Calculated properties

CCSD(T)//ωB97X-D3(BJ) run on gas-phase ligand-exchange reaction InH2(CH3) + BH3 → InH3 + BH2CH3 (remark: not checked against measurements) finished: ΔH_r(T = 298 K) = -27.6 kJ/mol
CCSD(T)//ωB97X-D3(BJ) run on gas-phase ligand-exchange reaction CuI + AlH(CH3)2 → CuH + Al(CH3)2I (remark: not checked against measurements) finished: ΔH_r(T = 298 K) = -0.6 kJ/mol
PBE0-D3(BJ)//ωB97X-D3(BJ) run on gas-phase ligand-exchange reaction SnCl2 + AlH(CH3)2 → SnHCl + Al(CH3)2Cl (remark: not checked against measurements) finished: ΔH_r(T = 298 K) = -22.5 kJ/mol
CCSD(T)//ωB97X-D3(BJ) run on Ta(CH3)(OH)2Cl2 + H2O → Ta(OH)3Cl2 + CH4 (gas-phase protonolysis) (remark: the same calculation in ωB97M-V missed its lab check on transition metals' reaction enthalpies) finished: ΔH_r(T = 298 K) = -140.3 kJ/mol
PBE0-D3(BJ)//ωB97X-D3(BJ) run on the gas-phase protolysis MoI4 + HCl → MoClI3 + HI (remark: the same calculation in ωB97M-V missed its lab check on transition metals' reaction enthalpies) finished: ΔH_r(T = 298 K) = 11.1 kJ/mol
ωB97M-V//ωB97X-D3(BJ) run on gas-phase abstraction Al(CH3CH(CH3)O)(CH3)2 + F → Al(CH3C(CH3)O)(CH3)2 + HF finished: ΔH_r(T = 298 K) = -175.0 kJ/mol, Gibbs free energy of reaction at 100 °C and 1 bar = -182.9 kJ/mol, Gibbs free energy of reaction at 200 °C and 1 bar = -185.3 kJ/mol, Gibbs free energy of reaction at 300 °C and 1 bar = -187.8 kJ/mol, Gibbs free energy of reaction at 400 °C and 1 bar = -190.3 kJ/mol
ωB97M-V//ωB97X-D3(BJ) run on the gas-phase abstraction Mo((CH3)3CN)2(N(CH3)2)2 + CH3 → Mo((CH3)3CN)2(CH3NCH2)(N(CH3)2) + CH4 (remark: this method missed its lab check on transition metals' reaction enthalpies) finished: ΔH_r(T = 298 K) = -70.8 kJ/mol, Gibbs free energy of reaction at 100 °C and 1 bar = -70.9 kJ/mol, Gibbs free energy of reaction at 200 °C and 1 bar = -70.9 kJ/mol, Gibbs free energy of reaction at 300 °C and 1 bar = -70.8 kJ/mol, Gibbs free energy of reaction at 400 °C and 1 bar = -70.8 kJ/mol
r2SCAN-D4//ωB97X-D3(BJ) run on Ta(CH3)2Cl2I + HI → Ta(CH3)Cl2I2 + CH4 (gas-phase protonolysis) (remark: the same calculation in ωB97M-V missed its lab check on transition metals' reaction enthalpies) finished: ΔH_r(T = 298 K) = -129.7 kJ/mol
CCSD(T)//ωB97X-D3(BJ) run on gas-phase reaction of Al(CH3)2Cl with CH3C(O)OH to form Al(CH3C(O)O)(CH3)Cl by proton transfer and CH4 elimination finished: ΔH_r(T = 298 K) = -217.9 kJ/mol
ωB97M-V//ωB97X-D3(BJ) run on gas-phase oxidative addition Rh(hfac)(CO)2 + HCl -> RhH(hfac)Cl(CO)2 (hfac = hexafluoroacetylacetonate), hfac: hexafluoroacetylacetonate (remark: this method missed its lab check on transition metals' reaction enthalpies) finished: ΔH_r(T = 298 K) = 20.5 kJ/mol, Gibbs free energy of reaction at 100 °C and 1 bar = 74.3 kJ/mol, Gibbs free energy of reaction at 200 °C and 1 bar = 89.1 kJ/mol, Gibbs free energy of reaction at 300 °C and 1 bar = 103.8 kJ/mol, Gibbs free energy of reaction at 400 °C and 1 bar = 118.5 kJ/mol
r2SCAN-D4//ωB97X-D3(BJ) run on gas-phase abstraction Ir(CH3NC(CH3)NCH3)(CO)2 + CH3 → Ir(CH3NC(CH3)NCH2)(CO)2 + CH4, Me-amd: N,N'-dimethylacetamidinate (remark: the same calculation in ωB97M-V missed its lab check on transition metals' reaction enthalpies) finished: ΔH_r(T = 298 K) = -73.2 kJ/mol
ωB97M-V//ωB97X-D3(BJ) run on gas-phase ligand-exchange reaction AlH2(CH3) + SiH4 → AlH3 + SiH3CH3 (remark: not checked against measurements) finished: ΔH_r(T = 298 K) = 3.7 kJ/mol, Gibbs free energy of reaction at 100 °C and 1 bar = 8.1 kJ/mol, Gibbs free energy of reaction at 200 °C and 1 bar = 8.9 kJ/mol, Gibbs free energy of reaction at 300 °C and 1 bar = 9.6 kJ/mol, Gibbs free energy of reaction at 400 °C and 1 bar = 10.3 kJ/mol